Calculated properties

compound & case & method & remark & mean energy of the S p level in the valence band (above the valence band edge) [eV] & bottom of the S p level in the valence band (above the valence band edge) [eV] & top of the S p level in the valence band (above the valence band edge) [eV] & filling of the S p level in the valence band [%] & share on S of the S p level in the valence band [%] \\
\hline
crystalline InGaZnO4 (R3m) at a substitutional S doping level of 1.4×10²¹/cm³ (O-site fraction 2.78%) & layered crystal, Ga and Zn never sharing a layer, neutral dopant supercell, m site bonded to 1 Ga and 3 Zn, cell not relaxed after doping (undoped r2SCAN lattice), no spin-orbit & r2SCAN & not checked against measurements; another form is close in energy, and other methods may prefer it & -0.31 & -0.45 & -0.12 & 100 & 26 \\